Simulation summary

hexagonal NbSi2, (11-21) face by r2SCAN meta-GGA → molecular NH3 adsorption energy (DFT, r2SCAN) -1.37 eV